- alpha-Al₂O₃, ruthenium-on-aluminum substitution, charge +2, spin 3/2, about C3 symmetry, nucleus: Ru with 6 O at 1.89 to 1.96 Å, part of the defect and with the most spin: HSE06 hybrid DFT (remark: not checked against measurements) ¹⁰¹Ru quadrupole coupling constant CQ 4.29 MHz, quadrupolar asymmetry parameter ηQ 0.00
- monoclinic ZrO₂, ruthenium-on-zirconium substitution, charge -3, spin 1/2, about C1 symmetry, nucleus: Ru with 4 O at 1.98 to 2.13 Å and 2 Zr at 2.68 to 2.79 Å, part of the defect and with the most spin: PBEsol on HSE06 geometries (remark: not checked against measurements; this charge is never the stable one) ¹⁰¹Ru quadrupole coupling constant CQ 98.3 MHz
- rutile TiO₂ in P4₂/mnm, no. 136, ruthenium-on-titanium substitution, charge +1, spin 3/2, about D2h symmetry, nucleus: Ru with 6 O at 1.92 to 1.96 Å, part of the defect and with the most spin: PBEsol on HSE06 geometries (remark: not checked against measurements) ¹⁰¹Ru quadrupole coupling constant CQ -19.6 MHz